DFT results

Task: estimate the PBEsol result for tetragonal Ti4TaCu5 (P4/mmm, no. 123).
Answer: theoretical energy gap 0.00 eV

Task: estimate the HISS result for C3H6N8 (P-1) (+2% biaxial strain in the (001) plane, other dimensions held).
Answer: theoretical energy gap 5.95 eV

Task: estimate the PBEsol result for hexagonal TiCuPd (P6/mmm, no. 191) (fixed TiCuAu cell).
Answer: theoretical energy gap 0.00 eV

Q: What does r²SCAN give for orthorhombic LaCoSi2 (Cmcm, no. 63)?
A: The theoretical energy gap is 0.00 eV.

Q: What does HSE06 give for CaLaAuCd (F-43m) (on the lattice of CaLaAuZn)?
A: The theoretical energy gap is 0.00 eV.

Q: What does PBEsol give for orthorhombic ScGeNO2 (Imma, no. 74) (fixed ScTiNO2 cell)?
A: The theoretical energy gap is 0.80 eV.

Task: estimate the PBEsol result for tetragonal Ni8Cd (I4/mmm, no. 139).
Answer: theoretical energy gap 0.00 eV

Q: What does r2SCAN+rVV10 give for rhombohedral LiCdSeH (R-3m, no. 166) (fixed LiZnSeH cell)?
A: The theoretical energy gap is 2.08 eV.